DFT results

| crystal | case | theory | mean bond length d_Li–Se from the defect Li to its 4 nearest Se atoms (64-atom host supercell, 1×1×1 k-mesh) [angstrom] | mean bond length d_Al–Se from the defect Al to its 4 nearest Se atoms (64-atom host supercell, 1×1×1 k-mesh) [angstrom] |
|---|---|---|---|---|
| zinc-blende ZnSe | Al-Li pair (Al_Zn–Li_Zn), Cs-symmetric defect, net charge 0 | RPBE at r2SCAN's lattice | 2.435 | 2.410 |